Computed values

| formula | symmetry | system | functional | remark | result | experiment |
|---|---|---|---|---|---|---|
| In4NPAs2 | R3m | - | SevenNet-0 (machine-learned potential) | - | lowest zone-centre optic mode frequency (negative when imaginary) 23.21 cm-1 | - |
| Cs2CaI2Cl2 | I4/mmm | - | r2SCAN+D3(BJ) | doubtful | m_e* 0.51 m₀ | - |
| BiCaMgSbSr | Cmc21 | - | PET-OMAD-S (machine-learned potential) | without LO-TO splitting | highest-frequency Γ mode without LO–TO splitting 252 cm-1 | - |
| C3Ir2NPb4Pt2 | Fmmm | - | DFT (r2SCAN) | without LO-TO splitting | highest-frequency Γ mode without LO–TO splitting 971 cm-1 | - |
| ordered In0.25Ga0.75As | Pmm2 | -1% biaxial strain parallel to (010) | DFT (PBEsol) | - | mean atomic volume 24 Å3/atom | - |
| COZr2 | R-3m | constrained to the Zr2CN lattice | DFT (PBEsol) | - | ⟨d_NN⟩ 2.284 angstrom; ⟨d_NN⟩ (O site, 6-fold coordination) 2.361 angstrom | - |
| MnTe | F-43m | - | hybrid DFT (HSE06) | not the ground state | calculated band-gap energy 1.7 eV | MnTe (zincblende, F-43m): band gap = 3.2 eV (film, metastable, MBE-grown) |
| CLa | I-43m | - | SevenNet-0 (machine-learned potential) | - | mean atomic volume 31 Å3/atom | - |
| CsSbSn | R3m | - | SCAN | doubtful: it includes the strain energy of another functional's geometry | heat of formation -0.4 eV per atom | - |
| CTa2Zr | P63/mmc | - | DFT (PBEsol) | - | calculated band-gap energy 0.0 eV | - |
| InTe-II | - | - | PET-OMAD-S (machine-learned potential) | - | B_0 45 GPa | bulk modulus = 69.7 GPa (6-coordinate) |
| RbNa2F3 | Immm | - | DFT (r2SCAN) | - | ε_s 6 | - |